First-principles data

Crystal, System, Functional, Remark, Result
wurtzite ZnO with Mg on 50% of the cation sites, "(0001) film at -2% biaxial strain, one quasi-random Zn24Mg24O48 cell, uniform polarization reversal through the layered hexagonal structure", DFT (r2SCAN), not checked against measurements, "polarization switching barrier 304.3 meV per formula unit; energy offset of the reversed-polarization state from the starting state, without dopant migration -0.1 meV per formula unit"
polar orthorhombic ZrO2 with Sn substituting for 12.5% of the cations, "zero stress, single Zr28Sn4O64 SQS, homogeneous polarization switching via the tetragonal phase", DFT (r2SCAN), not checked against measurements, "polarization switching barrier 39.3 meV per formula unit; energy offset of the reversed-polarization state from the starting state, without dopant migration 1.5 meV per formula unit; half of the polarisation reversal 2P_s along the c-axis 44.6 μC/cm2"
"AlN (wurtzite), Lu content 16.7% of cation sites", "(0001) film, biaxial strain ε = +1%, one Al40Lu8N48 quasirandom cell, lowest-lying unconstrained +P to −P path found, 48 f.u.", DFT (r2SCAN), not checked against measurements, polarization switching barrier 69.6 meV per formula unit
polar orthorhombic Hf0.5Zr0.5O2 with Ge substituting for 3.12% of the cations, "zero stress, single Zr16Hf15GeO64 SQS, homogeneous polarization switching via the tetragonal phase", HSE06 on r2SCAN+rVV10 geometries, not checked against measurements, polarization switching barrier 33.5 meV per formula unit
wurtzite Al0.75Sc0.25N with Ga on 8.33% of the cation sites, "(0001) film at -3% biaxial strain, one quasi-random Al32Sc12Ga4N48 cell, lowest unconstrained path found for polarization reversal in 48 formula units", DFT (r2SCAN), not checked against measurements, polarization switching barrier 81.5 meV per formula unit
wurtzite Al0.75Sc0.25N with Hf on 12.5% of the cation sites and compensating vacancies on 4.17% of the cation sites, "stress-free, one quasi-random Al28Sc12Hf6N48 cell, lowest unconstrained path found for polarization reversal in 48 formula units", r2SCAN+rVV10, not checked against measurements, polarization switching barrier 36.9 meV per formula unit
wurtzite AlN with Zn on 6.25% of the cation sites and compensating vacancies on 2.08% of the N sites, "stress-free, single Al45Zn3N47 special quasirandom structure, collective polarization reversal through the hexagonal-BN-like intermediate", DFT (LDA), not checked against measurements, "polarization switching barrier 165.9 meV per formula unit; energy offset of the reversed-polarization state from the starting state, without dopant migration 2.4 meV per formula unit"
wurtzite GaN with Be on 12.5% of the cation sites and compensating vacancies on 4.17% of the N sites, "stress-free, single Ga42Be6N46 special quasirandom structure, collective polarization reversal through the hexagonal-BN-like intermediate", DFT (LDA), not checked against measurements, "polarization switching barrier 444.4 meV per formula unit; energy offset of the reversed-polarization state from the starting state, without dopant migration 26.7 meV per formula unit; half of the polarisation reversal 2P_s along the c-axis 131.5 μC/cm2"
wurtzite GaN carrying Zn on the cation sublattice at 8.33% site occupancy and O on the anion sublattice at 8.33% site occupancy, "stress-free, single Ga44Zn4N44O4 special quasirandom structure, collective polarization reversal through the hexagonal-BN-like intermediate", DFT (PBEsol), not checked against measurements, "polarization switching barrier 422.1 meV per formula unit; energy offset of the reversed-polarization state from the starting state, without dopant migration 0.1 meV per formula unit"
polar orthorhombic (space group No. 29) HfO2 co-substituted with Gd (6.25% of cation sites) and Ce (3.12% of cation sites) plus compensating O-site vacancies (1.56% of O sites), "fully relaxed, one Hf29Gd2CeO63 SQS, lowest unconstrained polarization switching pathway found for 32 f.u.", DFT (PBEsol), not checked against measurements, polarization switching barrier 49.1 meV per formula unit
wurtzite AlN with Yb on 16.7% of the cation sites, "stress-free, one quasi-random Al40Yb8N48 cell, lowest unconstrained path found for polarization reversal in 48 formula units", HSE06 on r2SCAN+rVV10 geometries, not checked against measurements, polarization switching barrier 70.4 meV per formula unit
polar orthorhombic Hf0.25Zr0.75O2 with Ce substituting for 3.12% of the cations, "fully relaxed, one Zr24Hf7CeO64 SQS, lowest unconstrained polarization switching pathway found for 32 f.u.", r2SCAN+rVV10, not checked against measurements; its saddle is one of uniform reversal, polarization switching barrier 43.3 meV per formula unit